compound	space group	experiment	functional	remark	result
IrRhAl2	P4/mmm	-	GGA-PBEsol	-	elastic stiffness c13 180.8 GPa; elastic stiffness c33 328.5 GPa; elastic stiffness c44 129.6 GPa; Hill-averaged Poisson ratio 0.301; longitudinal sound speed in the polycrystalline material 5.831 km s⁻¹; v_t (polycrystal) 3.112 km s⁻¹
LiScO2	P41212	-	GGA-PBEsol	-	elastic stiffness c13 58.70 GPa; elastic stiffness c33 123.6 GPa; elastic stiffness c44 30.10 GPa; Hill-averaged Poisson ratio 0.372
S	No. 152	S (amorphous, glassy): Poisson's ratio 0.379 (273 K)	GGA-PBE	doubtful: it relaxed to a cell whose proportions differ from the given one's by over 8%	elastic stiffness c13 1.39 GPa; elastic stiffness c33 93.62 GPa; elastic stiffness c44 0.99 GPa; Hill-averaged Poisson ratio 0.256
CdS5SeZn5	No. 156	-	GGA-PBE	-	elastic stiffness c13 38.21 GPa; elastic stiffness c33 123.5 GPa; elastic stiffness c44 23.95 GPa; Hill-averaged Poisson ratio 0.308; longitudinal sound speed in the polycrystalline material 4.838 km s⁻¹; v_t (polycrystal) 2.548 km s⁻¹